First-principles data

compound, system, method, remark, result
NbOI₂-type monolayer NbOI₂, "biaxial strain ε = -2%, relaxation started from a polar configuration", DFT (LDA), not checked against measurements; it has no polar well, lattice constant along the metal-oxygen chain axis 3.757 Å; lattice constant along the halogen-bridged axis 7.254 Å; thickness between its outer atomic planes 4.57 Å; metal dimerization (long minus short metal-metal distance across the halogen bridges) 1.192 Å; 2D stress along the metal-oxygen chain axis (positive if tensile) -5.57 N/m; 2D stress along the halogen-bridged axis (positive if tensile) -1.54 N/m
O vacancy with 2 added H near the a-SiO₂/a-InGaZnO₄ interface (model 2), "z = 5.7 Å into amorphous SiO₂, with z = 0 at interface 1", DFT (r2SCAN), one site in one model; a metastable level in HSE06; the passivant doesn't stay bonded at the defect; includes a wider rearrangement of the stack; its depth differs with its charge; the same calculation in HSE06 missed its lab check, transition level above valence band of amorphous InGaZnO4 (+4/+2) 1.13 eV
the gas-phase dissociative ionization e⁻ + guan → (CH3)2NC(N)NCH(CH3)2 + iPr⁺ + 2 e⁻, "parent molecule: the neutral radical of the N,N'-diisopropyl-2-dimethylamidoguanidinato ligand", ωB97M-V//ωB97X-D3(BJ), not checked against measurements, thermochemical threshold energy at 0 K 10.33 eV
isolated system of one neutral selenium atom and one neutral silver atom, "lowest-energy state found, zero impact parameter, as a function of c.m. collision energy", scalar-relativistic r2SCAN, not checked against measurements, distance of closest approach (at 1000 eV) 0.647 Å; distance of closest approach (at 3000 eV) 0.4634 Å
the reaction Ru(CH3)F4* → RuF4* + CH3* on Ru(0001), -, RPBE//rev-vdW-DF2, this method puts whole depositions too far uphill, reaction energy (each species adsorbed separately) -0.25 eV
gas-phase dissociation Ge(CH2Ph)Cl3 → GeCl3 + CH2Ph, -, B2GP-PLYP-D3(BJ)//ωB97X-D3(BJ), not checked against measurements; spin-contaminated, bond dissociation energy at 0 K 3.05 eV
the gas-phase dissociative ionization e⁻ + ZrCl4(NHMe2) → ZrCl4⁺ + HNMe2 + 2 e⁻, -, ωB97M-V//ωB97X-D3(BJ), not checked against measurements, thermochemical threshold energy at 0 K 12.41 eV
the aqueous cleavage of the Al-N bond of Al(OH)2(H2O)-NHAl(OH)2(H2O) (a cluster model of AlN) by water, "3 further explicit waters, in pure water, hydrolysis", LC-ωPBE-D3(BJ)/SMD//B3LYP-D4, "this method missed its lab check; includes the metal's uptake of water; the metal may hold too few waters; forms with a further bridge, which can be much lower, were left out", "Gibbs energy of the reactant complex relative to the separated reactants (25 °C) -10.8 kJ/mol; Gibbs energy of the transition state relative to the separated reactants (Al-N breaks, 25 °C) 54.6 kJ/mol; Gibbs energy of the product complex relative to the separated reactants (25 °C) -47.0 kJ/mol"